ωB97M-V//ωB97X-D3(BJ) run on gas-phase dissociative electron attachment e⁻ + SiCl3(NHMe) → SiCl2(NHMe) + Cl⁻ (remark: not checked against measurements) finished: E_th (thermochemical, 0 K) = 1.25 eV
rev-vdW-DF2 run on CH2NH2* dissociation to CH2NH* + H* at the (111) surface of copper (remark: not checked against measurements) finished: ΔE of reaction with adsorbates at infinite separation = 0.11 eV
ωB97X-D3(BJ) run on product complex of the gas-phase protolysis Al(N(CH3)2)3 + CH3OH → Al(N(CH3)2)2(CH3O) + HN(CH3)2, S = 0 finished: ΔS(298 K, 1 bar) relative to separated reactants = -149.4 J/(mol K), Σq_Hirshfeld (atoms of reactant 1) = 0.15 e
r²SCAN+rVV10 run on free-standing Hf0.5Zr0.5O2 slab (parent phase: monoclinic P21/c, orientation: (100), cation layers: 6), alternating Hf/Zr layers, coverage of 2 H2O per 27 Å² surface cell on each side (remark: not checked against measurements) finished: average bond length d_avg in cation layer 1 from the surface (mean of both sides of the slab) = 2.138 Å, average bond length d_avg in cation layer 2 from the surface (mean of both sides of the slab) = 2.133 Å, average bond length d_avg in cation layer 3 from the surface (mean of both sides of the slab) = 2.134 Å
ωB97M-V//ωB97X-D3(BJ) run on gaseous borazine finished: E(cation//cation) − E(cation//neutral) = -0.33 eV
PBEsol + transition-state theory with r²SCAN vibrations run on Ru2Si (space group Pnma), 0.2 at% Ru above stoichiometry (remark: the same calculation in r2SCAN missed its lab check on diffusion in compounds; a lower path may exist) finished: local Arrhenius slope at 300 °C, as an activation energy, of the net-transport (not tracer) diffusivity of Ru in the b direction = 3.60 eV, log₁₀ of the b-axis Ru diffusivity for net mass transport (not the tracer diffusivity) in cm²/s at 100 °C = -48.4, log₁₀ of the b-axis Ru diffusivity for net mass transport (not the tracer diffusivity) in cm²/s at 300 °C = -31.4, log₁₀ of the b-axis Ru diffusivity for net mass transport (not the tracer diffusivity) in cm²/s at 400 °C = -26.7
r2SCAN run on amorphous In-Zn-O with In:Zn = 1:3, O atom (bonded to 2 In and 2 Zn; 3.88 Å from the defect) at an O vacancy (charge 0; the missing O was bonded to 1 In and 3 Zn; nearest metals Zn at 1.7 Å, Zn at 1.9 Å, In at 2.2 Å, Zn at 2.4 Å and Zn at 3.1 Å) (remark: not checked against measurements; a learned potential made the glass; it may ionize in a larger cell; with the core hole its sign may differ) finished: O 1s binding energy shift without final-state effects, relative to the O average in the defect-free film = 0.16 eV, initial-state O 1s core-level binding energy shift relative to the same atom in the defect-free structure = 0.03 eV
PBE0-D3(BJ)/SMD//B3LYP-D4 with 12 explicit outer waters run on proton dissociation step [Co(NH3)(H2O)5]^3+ <=> [Co(NH3)(OH)(H2O)4]^2+ + H^+ in water (remark: the same calculation in ωB97M-V/SMD missed its lab check; the method's mean absolute error on like measurements is 2.2 log units) finished: acid dissociation exponent at 25 °C = 2.3
r²SCAN+rVV10 run on tetragonal (P42/nmc) Hf0.5Zr0.5O2 with Fe on 6.25% of the cation sites and compensating vacancies on 1.56% of the O sites, stress-free, one quasi-random Hf15Zr15Fe2O63 cell (remark: not checked against measurements; the cell is held, and may deform if free) finished: ⟨ε_∞⟩ = 4.98
transition-state theory on ωB97M-V//r²SCAN+rVV10 run on amorphous SiO2 with 4.1 OH/nm², reaction [C2H2N3]* + Ru(EtCp)2 → EtCp* + [C2H2N3]Ru(EtCp) (Ru(EtCp)2 = bis(ethylcyclopentadienyl)ruthenium) at a full inhibitor layer of 1,2,4-triazole (bound by triazole + OH* → C2H2N3* + H2O; 3.4 per nm²), less one molecule per cell,, at a gas pressure of 10 Pa, in a 1.45 nm² simulation cell (remark: not checked against measurements; a higher saddle may lie on the way; from a constrained structure, not a true saddle; one patch of a glass that a learned potential made; the by-product is still bonded; the slab has a lower form; with estimated vibrations) finished: log10 of the net turnover frequency in s⁻¹ at 150 °C, neglecting competing reactions = -37.6, log10 of the net turnover frequency in s⁻¹ at 250 °C, neglecting competing reactions = -31.0, log10 of the net turnover frequency in s⁻¹ at 350 °C, neglecting competing reactions = -26.6
HSE06 on r²SCAN geometries run on amorphous Ga-Zn-O with Ga:Zn = 5:1, O atom (bonded to 4 Ga; 3.63 Å from the defect) at interstitial H (charge -1; as H on metal; nearest metals Ga at 1.6 Å, Ga at 2.5 Å, Ga at 2.8 Å, Ga at 3.0 Å and Ga at 3.3 Å) (remark: such values missed their lab check; a learned potential made the glass; usually not the lowest form at this charge) finished: ¹⁷O C_Q = 2.40 MHz
PBE0-D3(BJ)//ωB97X-D3(BJ) run on the gas-phase dissociative ionization e⁻ + GeMe3(OAc) → GeMe3 + OAc⁺ (rearranged) + 2 e⁻ (remark: not checked against measurements) finished: E_th (thermochemical, 0 K) = 12.09 eV
r²SCAN+rVV10 run on individual Co adatom on Ru(0001) in the presence of 0.25 ML of coadsorbed S (remark: not checked against measurements; the added element's arrangement is assumed) finished: adatom migration barrier for hopping in the most favorable direction = 0.368 eV
r2SCAN run on amorphous In-Zn-O with In:Zn = 1:5, H atom (of a hydroxyl; nearest O at 0.977 and 1.93 Å; its O has Zn at 1.99 Å (which has 4 O), Zn at 2.00 Å (4 O), Zn at 2.08 Å (4 O)) at interstitial H (charge +1; as a hydroxyl; nearest metals Zn at 2.5 Å, Zn at 2.5 Å, Zn at 2.5 Å, Zn at 2.6 Å and Zn at 2.7 Å) (remark: such values missed their lab check, which had only other elements; a learned potential made the glass) finished: nuclear quadrupole coupling constant C_Q of ²H = 0.256 MHz, quadrupolar asymmetry parameter η_Q = 0.02
RPBE//rev-vdW-DF2 run on reaction Rh(CH2CHCHCH2)(Cp)* → Rh(CH2CHCHCH)(Cp)* + H* on Rh(111) (remark: DFT didn't follow the whole path) finished: activation energy (E_a) relative to the adsorbed reactant state = 0.95 eV, E_TS − E(gas-phase reactant) = 0.38 eV
HSE06 on r²SCAN+rVV10 geometries run on antipolar orthorhombic (Pbca) HfO2 with Si on 6.25% of the cation sites, clamped to the polar phase's (001) plane at +1% biaxial strain, in its own lowest orientation, one quasi-random Hf30Si2O64 cell (remark: not checked against measurements; the polar phase is strongly distorted) finished: ΔE_HOMO relative to the polar Pca2_1 film, aligned at the anions = 0.12 eV, ΔE_C relative to the polar Pca21 film (aligned at the anions) = -0.44 eV